Computed values

compound, case, theory, shortest bond from adsorbate O to surface Rh [Å]
EtOH adsorbed on bare Rh(111), "coverage 1.01 per nm², intact", vdW-DF2, 2.38